First-principles data

DFT-HSE06 predicts that a Pb substitutional on Na (PbNa) in juangodoyite CuNa₂C₂O₆ (1 in 8) (remark: doubtful) has a calculated widest gap near the Fermi level of 2.212 eV.
evGW@r²SCAN gives ordered In₀.₆Ga₀.₄As₀.₈Sb₀.₂ [Cm, no. 8] a calculated widest gap near the Fermi level of 0.456 eV and a calculated gap between filled and empty levels of 0.456 eV.